DFT results

r2SCAN gives an H atom (neighbours Zn at 1.66 Å (which has 3 O), Zn at 1.69 Å (3 O); nearest O at 2.65 and 2.87 Å) at an O vacancy holding one H (charge +1; as H on metal; the missing O was bonded to 2 Ga and 2 Zn; nearest metals Zn at 1.6 Å, Zn at 2.2 Å, Ga at 2.3 Å, Ga at 2.6 Å and Ga at 3.5 Å) in a-InGaZnO4 (cooling rate 3 K/ps) (remark: such values missed their lab check, which had only other elements; a learned potential made the glass) a quadrupolar coupling C_Q(²H) of 0.048 MHz and a quadrupolar asymmetry of 0.86.